Formula, Space group, Functional, Result, observed
CePdSi3, I4mm, r²SCAN, crystallographic density Dx 6.12 g/cc; E_compound − E_competing phases 16 meV per atom; cohesive energy per atom 5.10 eV/atom; density of states at the Fermi energy 0.42 per eV per atom, -
4H-SiC, -, r²SCAN, crystallographic density Dx 3.23 g/cc; E_compound − E_competing phases -294 meV per atom; cohesive energy per atom 6.44 eV/atom, "density = 3.21 g/cm³ (4-layer polytype, ceramic, sintered, mixed 4H/6H, powder with 0.6 wt% O); SiC (phase not stated): cohesive energy = 6.374 eV per atom (298 K, enthalpy of atomization at 25 C)"
Cs3Cu4Se4, P2/m, PBE, crystallographic density Dx 4.88 g/cc; E_compound − E_competing phases 8 meV per atom; cohesive energy per atom 3.05 eV/atom; density of states at the Fermi energy 0.22 per eV per atom, -
Ru₂TiSc, Fm3̄m, r²SCAN+rVV10, crystallographic density Dx 8.10 g/cc; E_compound − E_competing phases -4 meV per atom; cohesive energy per atom 6.33 eV/atom; density of states at the Fermi energy 0.49 per eV per atom, -
BiPdLa, P4/nmm, r²SCAN, crystallographic density Dx 9.18 g/cc; cohesive energy per atom 4.07 eV/atom; density of states at the Fermi energy 0.364 per eV per atom, -
Ba2ThC6, P21/c, r²SCAN+rVV10, crystallographic density Dx 5.40 g/cc; E_compound − E_competing phases 33 meV per atom; cohesive energy per atom 6.53 eV/atom; density of states at the Fermi energy 0.20 per eV per atom, -
SnIrLa, P6̄2m, PBE, crystallographic density Dx 10.66 g/cc; E_compound − E_competing phases -80 meV per atom; cohesive energy per atom 5.72 eV/atom; density of states at the Fermi energy 0.75 per eV per atom, -
SnLa₃S, Pm3̄m, r²SCAN+rVV10, crystallographic density Dx 5.82 g/cc; E_compound − E_competing phases 268 meV per atom; cohesive energy per atom 5.02 eV/atom; density of states at the Fermi energy 0.89 per eV per atom, -
CdErNaF₆, P3, r²SCAN, crystallographic density Dx 6.54 g/cc; E_compound − E_competing phases 0 meV per atom, -
ZrTh₃S₄, Cmmm, r²SCAN, crystallographic density Dx 8.63 g/cc; E_compound − E_competing phases 94 meV per atom; cohesive energy per atom 6.32 eV/atom; density of states at the Fermi energy 0.60 per eV per atom, -
Chevrel phase Mo₆CdS₈, -, r²SCAN, crystallographic density Dx 5.66 g/cc; E_compound − E_competing phases -2 meV per atom; cohesive energy per atom 4.68 eV/atom; density of states at the Fermi energy 0.62 per eV per atom, -
BaTeO3, P21/m, vdW-DF3-opt2, crystallographic density Dx 5.64 g/cc; E_compound − E_competing phases -23 meV per atom, -